amorphous InGaZnO4 (cooled at 3 K/ps), O atom (bonded to 1 In, 1 Ga and 1 Zn at 1.85 to 2.08 Å), defect-free, quenched sample 7 / HSE06 on r2SCAN geometries (remark: such values missed their lab check; a learned potential made the glass) / ¹⁷O quadrupole coupling constant (C_Q): 3.92 MHz